{"formula": "amorphous Ga-Zn-O with Ga:Zn = 1:1", "case": "O atom (neighbours Ga at 1.84 Å (which has 4 O), Ga at 1.86 Å (4 O), Zn at 1.95 Å (4 O)), 1 eV broadening applied, energies calibrated with the experimental ZnO peak, for defect-free quenched realization 8 after reorganising to a lower-energy structure", "xc": "LAK with a full core hole on r2SCAN geometries", "remark": "such values missed their lab check; a learned potential made the glass", "onset of the O K-edge absorption (where the cross-section reaches 0.25 Mb) [eV]": 532.67, "centroid of the O K-edge absorption (over 528 to 548 eV) [eV]": 538.63, "peak energy of the O K-edge absorption (1st of 3 peaks) [eV]": 535.3, "peak energy of the O K-edge absorption (2nd of 3 peaks) [eV]": 537.7, "peak energy of the O K-edge absorption (3rd of 3 peaks) [eV]": 546.7}
{"formula": "m-hafnium oxide", "case": "Sn atom occupying a Hf lattice site next to a Nb atom occupying a Hf lattice site, charge 0, spin 1/2, about C1 symmetry, nucleus: O with 1 Nb at 2.16 Å and 3 Hf at 2.16 to 2.26 Å, 2.16 Å from the atom with the most spin", "xc": "PBEsol on HSE06 geometries", "isotropic ¹⁷O hyperfine coupling a [MHz]": 0.89, "axial ¹⁷O hyperfine coupling b (A∥ = a + 2b) [MHz]": -4.56, "quadrupole coupling eQVzz/h of ¹⁷O [MHz]": -1.12, "net spin on the atom (in its Voronoi cell) [electrons]": 0.041}
{"formula": "the reaction 5 Ti(N(CH3)2)4(g) + 3 SiH3N(CH3)2(g) → Ti5Si3(s) + 23 CH3NCH2(g) + 16 H2(g)", "xc": "ωB97M(2) with measured sublimation enthalpies and rev-vdW-DF2's formation energy of the solid", "remark": "the same calculation in ωB97M-V missed its lab check", "reaction enthalpy at 298 K [eV]": 26.39}
{"formula": "reactant complex of the gas-phase abstraction Pt(CH3)2(cod) + Br → Pt(CH2)(CH3)(cod) + HBr", "case": "doublet; cod: 1,5-cyclooctadiene", "xc": "ωB97X-D3(BJ)", "entropy at 298 K and 1 bar relative to the separated reactants [J/(mol K)]": -120.5, "Pt-Br distance (additional bond between the two reactants) [Å]": 2.59, "Pt-Br Mayer bond order (additional bond between the two reactants)": 0.73, "total Hirshfeld charge on the first reactant's atoms [e]": 0.29, "net spin population on the first reactant's atoms": 0.67}